Computed values

Task: estimate the HSE06 result for a Nb-on-Hf substitution (10-fold site) in intermetallic Hf3In4 (space group P4/mbm) (1 out of 12).
Answer: density of electronic states g(E) within roughly 0.4 eV on either side of the Fermi level 0.558 states/eV per atom

Task: estimate the r²SCAN+rVV10 result for NbCr2SeS5 (space group Cm).
Answer: density of electronic states g(E) within roughly 0.4 eV on either side of the Fermi level 0.370 states/eV per atom, spin polarization near the Fermi level 55.79 %, maximum spin magnetic moment on a single atom 2.848 μB and E_mix (ref. NbCr2Se6 and NbCr2S6, both C2/m) -7.494 meV per atom

Task: estimate the HSE03 result for intermetallic Mo6PtNi (space group P4/mmm).
Answer: density of electronic states g(E) within roughly 0.4 eV on either side of the Fermi level 0.732 states/eV per atom

Q: What does r2SCAN give for NbSn2Te3SSe2 (space group Cm)?
A: The density of electronic states g(E) within roughly 0.4 eV on either side of the Fermi level is 0.317 states/eV per atom.

Task: estimate the PBEsol result for MgInAl (space group I4mm).
Answer: density of electronic states g(E) within roughly 0.4 eV on either side of the Fermi level 0.443 states/eV per atom

Q: What does PBEsol give for Ta2CN (space group P-6m2)?
A: The density of electronic states g(E) within roughly 0.4 eV on either side of the Fermi level is 0.499 states/eV per atom.

Task: estimate the HSE06 result for a neutral missing Cu atom in KCu4S3 (potassium copper sulfide) (space group P4/mmm) (32 atoms/cell).
Answer: density of electronic states g(E) within roughly 0.4 eV on either side of the Fermi level 0.399 states/eV per atom

Q: What does PBEsol give for a neutral missing Si atom (site 1 of 2) in Mg2Si (magnesium silicide) (space group P-62m) (54 atoms/cell)?
A: The density of electronic states g(E) within roughly 0.4 eV on either side of the Fermi level is 0.246 states/eV per atom.

Q: What does r2SCAN give for Zr2Nb3MoN6 (zirconium niobium molybdenum nitride) (space group Amm2)?
A: The density of electronic states g(E) within roughly 0.4 eV on either side of the Fermi level is 0.331 states/eV per atom.

Task: estimate the r2SCAN result for a Sn-on-Bi substitution in Sr4BiP2 (strontium bismuth phosphide) (space group I-42d) (doped with 12.5% tin).
Answer: density of electronic states g(E) within roughly 0.4 eV on either side of the Fermi level 0.702 states/eV per atom

Q: What does PBEsol give for a neutral Sn-on-Mo antisite in intermetallic MoSn5 (space group I4/mcm) (24 atoms/cell)?
A: The density of electronic states g(E) within roughly 0.4 eV on either side of the Fermi level is 0.453 states/eV per atom.

Q: What does LDA give for a Ga-on-Sn substitution in intermetallic Ca3Al4Sn2 (space group P31m) (1 out of 6)?
A: The density of electronic states g(E) within roughly 0.4 eV on either side of the Fermi level is 0.344 states/eV per atom.